- VO (101) (Pmmn), terminated by VO over VO, from the bulk band edges: r²SCAN+U ionisation energy 2.22 eV